Simulation summary

Formula & Symmetry & Theory & Remark & Result \\
\hline
AgZnF6 & R-3 & r2SCAN meta-GGA & - & shear modulus 24.3 GPa; E 57.4 GPa; Poisson coefficient 0.18; calculated density 4.67 g/cm³; modulus of hydrostatic compression 25.5 GPa; elastic anisotropy (universal index) 3.5 \\
Y6P5Br & No. 12 & r2SCAN meta-GGA & - & calculated energy band gap 0.00 eV \\
Sr3BiGaO6 & P21/c & r2SCAN meta-GGA & - & shear modulus 50.3 GPa; E 126 GPa; Poisson coefficient 0.25; calculated density 6.26 g/cm³; modulus of hydrostatic compression 81.7 GPa; elastic anisotropy (universal index) 0.20 \\
CoGdGe & No. 62 & r2SCAN meta-GGA & - & bulk modulus 80 GPa \\
Sr3In2Sn2 & Immm & r2SCAN meta-GGA & - & real permittivity ε′ at 633 nm 11; absorptive part ε2 of the complex permittivity for 633 nm light 15 \\
CoNa2Se2 & No. 72 & r2SCAN shifted to the HSE06 gap & - & refractive index n (λ → ∞) 2.12; ε_inf 4.50; refractive index n (λ = 589 nm) 2.24; birefringence Δn at long wavelengths 0.163; birefringence (λ = 589 nm) 0.216; Abbe number 11 \\
Rb3LaPm2Te6 & C2/m & r2SCAN+rVV10 & 4f levels left out & calculated energy band gap 1.68 eV \\
Ba2CaBi2 & Ibam & r2SCAN+rVV10 & - & cell volume per atom 43.3 Å³ per atom \\
Pb4CmF11 & No. 160 & r2SCAN meta-GGA & - & cell volume per atom 15.9 Å³ per atom \\
Ga6Ni6Hf & No. 71 & r2SCAN meta-GGA & - & ωp 3.45 eV; √⟨v_F²⟩ 3.31 ×10⁵ m/s; ρ0λ product 15.7 ×10⁻¹⁶ Ω m²; minimum unscreened plasma frequency 2.59 eV; largest intraband plasma frequency 4.67 eV; figure of merit ρλ along the optimal transport axis 9.83 ×10⁻¹⁶ Ω m² \\
FeW3V4 & No. 123 & r2SCAN meta-GGA & - & V-3d N(EF) per eV per V atom 0.47; W-5d N(EF) per eV per W atom 0.34; Fe-3d N(EF) per eV per Fe atom 0.29 \\
Li4CrU3S8 & C2/m & HSE06 hybrid DFT & - & calculated single-spin-channel band gap 3.42 eV \\